DFT results

V2Pt3 [Immm], at 4.5 GPa
functional: PBEsol+DMFT
largest long-lived d-shell local moment in the paramagnetic state: 0.366 μB
maximum instantaneous local moment of a d shell: 1.933 μB
QP mass enhancement: 1.332

CoZn6Pd [P4/mmm], at 15 GPa
functional: PBEsol+DMFT
largest long-lived d-shell local moment in the paramagnetic state: 0.232 μB
maximum instantaneous local moment of a d shell: 1.270 μB
QP mass enhancement: 1.256

In2Mn6N [#123]
functional: PBEsol+DMFT
largest long-lived d-shell local moment in the paramagnetic state: 3.593 μB
maximum instantaneous local moment of a d shell: 3.725 μB

Zr3PtNiAgAl3 [P-62c]
functional: PBEsol+DMFT
largest long-lived d-shell local moment in the paramagnetic state: 0.022 μB
maximum instantaneous local moment of a d shell: 1.009 μB
QP mass enhancement: 1.015

Nb2Al2C3 [#12]
functional: PBEsol+DMFT
largest long-lived d-shell local moment in the paramagnetic state: 0.057 μB
maximum instantaneous local moment of a d shell: 1.677 μB
QP mass enhancement: 1.062

Ag3Pt4Ni [#156]
functional: PBEsol+DMFT
largest long-lived d-shell local moment in the paramagnetic state: 0.522 μB
maximum instantaneous local moment of a d shell: 1.045 μB
QP mass enhancement: 1.433

Au2V [#71], on the lattice of TaAu2
functional: PBEsol+DMFT
largest long-lived d-shell local moment in the paramagnetic state: 2.471 μB
maximum instantaneous local moment of a d shell: 2.926 μB

C10H24N2NiO6 [#5], at 3 GPa
functional: PBEsol+DMFT
largest long-lived d-shell local moment in the paramagnetic state: 1.849 μB
maximum instantaneous local moment of a d shell: 1.891 μB

VSn2SSe5 [#156]
functional: PBEsol+DMFT
largest long-lived d-shell local moment in the paramagnetic state: 1.320 μB
maximum instantaneous local moment of a d shell: 2.079 μB
QP mass enhancement: 2.262

Ta2VAlO8 [#82]
functional: PBEsol+DMFT
largest long-lived d-shell local moment in the paramagnetic state: 1.929 μB
maximum instantaneous local moment of a d shell: 2.134 μB

CuCoTi [#107], at 2.5 GPa
functional: PBEsol+DMFT
largest long-lived d-shell local moment in the paramagnetic state: 0.430 μB
maximum instantaneous local moment of a d shell: 1.622 μB
QP mass enhancement: 1.556

B2 MnPd [Pm-3m], +1.2% biaxial strain in the (001) plane
functional: PBEsol+DMFT
remark: not the ground state
largest long-lived d-shell local moment in the paramagnetic state: 3.928 μB
maximum instantaneous local moment of a d shell: 4.011 μB

Au8Fe3 [#12]
functional: PBEsol+DMFT
largest long-lived d-shell local moment in the paramagnetic state: 2.793 μB
maximum instantaneous local moment of a d shell: 2.889 μB

SmFeSn [P4/nmm]
functional: PBEsol+DMFT
largest long-lived d-shell local moment in the paramagnetic state: 1.974 μB
maximum instantaneous local moment of a d shell: 2.424 μB
QP mass enhancement: 3.511

VNiCo4S8 [#160], +1% biaxial strain in the (0001) plane
functional: PBEsol+DMFT
largest long-lived d-shell local moment in the paramagnetic state: 1.617 μB
maximum instantaneous local moment of a d shell: 1.952 μB

GaCoFe14 [#65]
functional: PBEsol+DMFT
largest long-lived d-shell local moment in the paramagnetic state: 1.875 μB
maximum instantaneous local moment of a d shell: 2.378 μB

Au2Cr [#139], +1.2% uniaxial strain along [001]
functional: PBEsol+DMFT
largest long-lived d-shell local moment in the paramagnetic state: 4.264 μB
maximum instantaneous local moment of a d shell: 4.360 μB

PdO2F [#20]
functional: PBEsol+DMFT
largest long-lived d-shell local moment in the paramagnetic state: 0.718 μB
maximum instantaneous local moment of a d shell: 1.274 μB

Hf4Fe4Cu2Rh2AlIn3 [Fmm2]
functional: PBEsol+DMFT
largest long-lived d-shell local moment in the paramagnetic state: 0.795 μB
maximum instantaneous local moment of a d shell: 1.837 μB
QP mass enhancement: 1.881

HfNbMoS6 [R3]
functional: PBEsol+DMFT
remark: not the ground state
largest long-lived d-shell local moment in the paramagnetic state: 1.517 μB
maximum instantaneous local moment of a d shell: 2.242 μB

FeCo2Ge4 [C2/m], +1.6% biaxial strain in the (001) plane
functional: PBEsol+DMFT
largest long-lived d-shell local moment in the paramagnetic state: 0.382 μB
maximum instantaneous local moment of a d shell: 1.680 μB
QP mass enhancement: 1.593

Al2NiPt2Ru3 [#123]
functional: PBEsol+DMFT
largest long-lived d-shell local moment in the paramagnetic state: 0.202 μB
maximum instantaneous local moment of a d shell: 1.619 μB
QP mass enhancement: 1.183

GaFeO4 [#14]
functional: PBEsol+DMFT
remark: not the ground state
largest long-lived d-shell local moment in the paramagnetic state: 2.848 μB
maximum instantaneous local moment of a d shell: 3.116 μB

MoBaS3 [#221]
functional: PBEsol+DMFT
largest long-lived d-shell local moment in the paramagnetic state: 0.441 μB
maximum instantaneous local moment of a d shell: 1.873 μB
QP mass enhancement: 1.321